When β-ZnPd in P4/mmm, tetragonal is calculated with PBEsol + Boltzmann transport (remark: the same calculation in r2SCAN missed its lab check), the phonon-limited electrical resistivity along a at 373 K is 5.97 μΩ-cm, the phonon-limited electrical resistivity along c at 373 K is 3.14 μΩ-cm and the average electrical resistivity over crystal directions at 373 K, phonon scattering only is 4.59 μΩ-cm.
When the gas-phase dissociation WO2H(OiPr)⁺ → W(O)H(OiPr) + O⁺ is calculated with ωB97M-V//ωB97X-D3(BJ) (remark: not checked against measurements), the ΔE of dissociation at 0 K is 10.60 eV.